DFT results

r²SCAN run on V2CrPd6 in Fmmm finished: density of electronic states at εF = 0.67 per eV per atom
r²SCAN run on K3Ca2PtO6 in No. 12 finished: density of electronic states at εF = 0.52 per eV per atom
r²SCAN run on ScMgIn2 in No. 63 finished: density of electronic states at εF = 0.34 per eV per atom
r²SCAN run on Ca2Zn4GaSi3 in No. 115 finished: density of electronic states at εF = 0.18 per eV per atom